[GGA-PBEsol] RbBaBO3 in C2/m: V/N = 16.1 Å³/atom
[r²SCAN] niobium pentoxide (Nb2O5) in C2/m, +1.6% uniaxial strain along [100], other dimensions held: calculated band gap = 2.99 eV; vs lab value: unstrained Nb2O5 (phase not stated): band gap = 3.4 eV (approximate)
[r²SCAN] InAl3N3As in Pm: softest optical mode frequency at q = 0 (negative if unstable) = 85.21 cm⁻¹
[B1WC] CuHg2AlTe4 in I-4: calculated band gap = 0.88 eV
[MACE-MPA-0 (machine-learned potential)] K2CaZn2Te4 in C2/m: formation enthalpy = -0.97 eV per atom
[GGA-PBEsol] niobium oxyphosphate (NbPO5) in P4/nmm, +1.6% biaxial strain in the (100) plane (remark: without LO-TO splitting): highest optical phonon frequency at Γ = 1136 cm⁻¹
[HSE06] Cd5PbSSe5 in R3 (remark: without LO-TO splitting): highest optical phonon frequency at Γ = 238 cm⁻¹
[HSE06] Sr2ZnO3 in Immm: softest optical mode frequency at q = 0 (negative if unstable) = -93.34 cm⁻¹